{"formula": "YTaO4", "sg": "P21", "xc": "mBJ", "remark": "doubtful", "hole effective mass mh* harmonically averaged over directions [mₑ]": 2.101}
{"formula": "ordered GeS₀.₂₅Se₀.₅Te₀.₂₅", "sg": "Pm, #6", "xc": "LDA", "hole effective mass mh* harmonically averaged over directions [mₑ]": 0.538}
{"formula": "Mg₃SSe₂", "sg": "I4̄m2, #119", "xc": "PBE", "remark": "doubtful", "hole effective mass mh* harmonically averaged over directions [mₑ]": 0.610}
{"formula": "ordered Hf₀.₅Ti₀.₅O₂", "sg": "Pnc2, #30", "case": "(001) in-plane biaxial strain of +2.4%, no out-of-plane cell relaxation", "xc": "LAK", "hole effective mass mh* harmonically averaged over directions [mₑ]": 1.579}
{"formula": "ordered PbZr₀.₅Ti₀.₅O₃", "sg": "R3m, #160", "case": "ε_biax = +1% in the (0001) plane", "xc": "PBE", "hole effective mass mh* harmonically averaged over directions [mₑ]": 0.713, "strain energy per atom [meV/atom]": 2.280, "mean in-plane stress σ∥ (positive = tensile) [GPa]": 2.604}
{"formula": "La₃ScAl₂O₉", "sg": "Cmmm, #65", "xc": "PBEsol", "remark": "doubtful", "hole effective mass mh* harmonically averaged over directions [mₑ]": 0.972}
{"formula": "MgCd2ZnS4", "sg": "P3m1", "xc": "PW91", "hole effective mass mh* harmonically averaged over directions [mₑ]": 0.457}
{"formula": "Y2ScInN4", "sg": "P2/m", "xc": "PBEsol", "hole effective mass mh* harmonically averaged over directions [mₑ]": 0.396, "polycrystalline shear modulus in the Voigt-Reuss-Hill approximation [GPa]": 110.6, "E_VRH [GPa]": 275.2, "Poisson's ratio νH in the Hill approximation": 0.245, "polycrystalline longitudinal elastic wave velocity vl [km s⁻¹]": 7.240}
{"formula": "Ba2CaSn3O9", "sg": "P-3m1", "xc": "PBEsol", "remark": "doubtful", "hole effective mass mh* harmonically averaged over directions [mₑ]": 0.971}
{"formula": "Ruddlesden-Popper Sr2ZrO4", "sg": "I4/mmm", "case": "-1.5% biaxial strain in the (001) plane", "xc": "r2SCAN", "hole effective mass mh* harmonically averaged over directions [mₑ]": 1.487, "strain energy per atom [meV/atom]": 6.399, "mean in-plane stress σ∥ (positive = tensile) [GPa]": -4.347}
{"formula": "CdSiMoO₆", "sg": "P312, #149", "xc": "vdW-DF-C09", "remark": "doubtful", "hole effective mass mh* harmonically averaged over directions [mₑ]": 1.146}
{"formula": "LiAuTa₂O₆", "sg": "R3, #146", "xc": "r2SCAN", "remark": "doubtful", "hole effective mass mh* harmonically averaged over directions [mₑ]": 1.496}